According to HISS, an O vacancy with 2 N in place of 2 O beside it near the interface of amorphous Al2O3 on ZnO(11-20) (a-Al2O3 side of interface 1, d = 0.5 Å) (remark: one site in one model; a lower structure may be missing; not checked against measurements) has a passivation reaction energy (negative = exothermic) with N2 and O2 molecules as reservoirs, EF at mid-gap of ZnO of 9.18 eV.